{"formula": "α-cristobalite SiO2(101) with 4.9 single silanols per nm²", "case": "reaction O-H* + BCl3 + MeNH2 → O-BCl2* + MeNH2·HCl (first ligand exchange), 1.63 nm² cell", "xc": "r²SCAN+rVV10", "remark": "not checked against measurements", "co-adsorption energy of both molecules before reaction (negative if bound) [eV]": -2.27, "reaction energy (from the separated reactants to the separated products) [eV]": -1.24, "reaction energy (from the separated reactants to the adsorbed products, before desorption) [eV]": -2.61, "desorption energy of the gaseous product [eV]": 1.37}
{"formula": "alpha-aluminum(III) oxide", "case": "(Zn_Al + Mg_Al) complex, charge -1, spin 1/2, about C1 symmetry, nucleus: O with 3 Al at 1.82 to 1.96 Å and 1 Mg at 2.09 Å, 2.73 Å from the atom with the most spin", "xc": "r²SCAN on HSE06 geometries", "remark": "HSE06, which gave the structure, may spread the hole too far; the sign means little, as η is near 1", "quadrupole coupling eQVzz/h of ¹⁷O [MHz]": -1.60}
{"formula": "zinc monoxide", "sg": "P6₃mc", "case": "tin on the zinc sublattice at a threading screw dislocation with b = [0001], b = [0001], u = [0001], lowest-energy core of those found, linear defect density 1/(10.4 Å)", "xc": "DFT-r2SCAN", "distance from Sn to its nearest atom (in the bulk, charge +2) [Å]": 1.97, "Löwdin charge of Sn (in the bulk, charge +2) [e]": 1.56}
{"formula": "diamond cubic elemental silicon", "sg": "Fd3̄m", "case": "(Se_Si + Al_Si) complex, charge 0, spin 1/2, about C3v symmetry, nucleus: Si with 3 Si at 2.34 Å and 1 Se at 2.50 Å, with the most spin, mean of 3 alike", "xc": "DFT-HSE06", "remark": "probably depends on the cell's size; the isotropic part lacks core polarization", "isotropic ²⁹Si hyperfine coupling a [MHz]": -29.5, "axial ²⁹Si hyperfine coupling b (A∥ = a + 2b) [MHz]": -12.8}
{"formula": "Al(N(CH₃)₂)3* on Al-terminated NiAl(100)", "xc": "detailed balance with unit sticking on r²SCAN+rVV10//rev-vdW-DF2", "remark": "the same calculation in rev-vdW-DF2 missed its lab check on binding energies", "log10 of the desorption rate constant in s⁻¹ (200 °C)": -18.8, "log10 of the desorption rate constant in s⁻¹ (300 °C)": -12.2, "log10 of the desorption rate constant in s⁻¹ (400 °C)": -7.6}
{"formula": "monoclinic hafnium(IV) oxide", "sg": "P2₁/c", "case": "Cr_Hf center, q = -1, 3 unpaired e⁻, directional avg., excl. free-carrier scattering", "xc": "HSE06 (partly with r²SCAN force constants) + T-matrix and Boltzmann transport", "remark": "the same calculation in r2SCAN missed its lab check on dopants that give free carriers; the defect's scattering is probably a little low; leaves out scattering by the defect's spin or reorientation; the host's anharmonic force constants fit less well than usual", "threshold defect concentration (lowering the lattice thermal conductivity at 300 K by 10%) [cm⁻³]": 1.1e+20}
{"formula": "germanium-I", "case": "(S_Ge + C_Ge) complex, net magnetization 1 μB (q = +1), 0 μB (q = 0)", "xc": "DFT-r2SCAN", "mass-weighted displacement ΔQ between the charge states (+1/0) [amu^½ Å]": 1.21, "largest displacement of an atom between the charge states (+1/0) [Å]": 0.05}
{"formula": "tantalum disilicide", "sg": "P6₂22", "case": "Ir dissolved, element-rich limits at μ_i = μ_i(pure element) or where a vacancy formation energy reaches zero, other compounds neglected", "xc": "RPBE on r²SCAN geometries", "remark": "the same calculation in r2SCAN missed its lab check", "equilibrium activation energy of diffusion by Si vacancies, from its most stable site (Ta-rich) [eV]": 1.79, "equilibrium activation energy of diffusion by Si vacancies, from its most stable site (Si-rich) [eV]": 3.32}
{"formula": "3C-carborundum", "sg": "F4̄3m", "case": "Co_Si center, 3C polytype, charge -1, spin 2, about D2d symmetry, nucleus: C with 4 Si at 1.87 to 1.89 Å, 4.77 Å from the atom with the most spin, mean of 8 alike", "xc": "DFT-HSE06", "isotropic ¹³C hyperfine coupling a [MHz]": 2.38, "axial ¹³C hyperfine coupling b (A∥ = a + 2b) [MHz]": 0.49, "net spin on the atom (in its Voronoi cell) [electrons]": 0.014, "net s spin on the atom (in its PAW sphere) [electrons]": 0.002, "net p spin on the atom (in its PAW sphere) [electrons]": 0.008}
{"formula": "hafnium(IV) silicate", "sg": "I4₁/amd", "case": "(La_Hf + Al_Si) complex, charge -1, spin 1/2, about C1 symmetry, nucleus: O with 1 Al at 1.69 Å, 1 Hf at 2.02 Å and 1 La at 2.35 Å, 2.47 Å from the atom with the most spin", "xc": "DFT-HSE06", "net p spin on the atom (in its PAW sphere) [electrons]": 0.100}
{"formula": "a-In-Ga-O (cation ratio In:Ga = 1:5)", "case": "mean spectrum of 8 random O atoms, pristine, quenched model 2, 1 eV broadening, energies calibrated against the measured ZnO peak", "xc": "LAK with a full core hole on r²SCAN geometries", "remark": "not checked against measurements; a learned potential made the glass", "peak cross-section of the O K-edge absorption (1st of 2 peaks) [Mb]": 1.15, "peak cross-section of the O K-edge absorption (2nd of 2 peaks) [Mb]": 0.75}
{"formula": "amorphous Si₃N₄ with NH₂ and NH surface densities of 4.3 and 4.3 nm⁻²", "case": "etch step (*N)SiF3 + HF(g) → *NH + SiF4(g) (HF breaking the last Si-N back bond; once the site has reacted with 2 HF), Si center with bond distances of 1.58, 1.58 and 1.58 Å to F and 1.67 Å to N before reaction, 1.67 Å bond cleaved, 1.16 nm² simulation cell", "xc": "r²SCAN+rVV10", "remark": "one patch of a glass that a learned potential made; one site of one small amorphous model; the surface is metastable, as it has a lower form", "highest occupied level of the slab (before the step, relative to vacuum) [eV]": -5.13, "lowest unoccupied level of the slab (before the step, relative to vacuum) [eV]": -1.17}